We ran DFT-LDA on chalcopyrite MgGeAs2 (under 3 GPa) and found that its computed bandgap is 0.98 eV.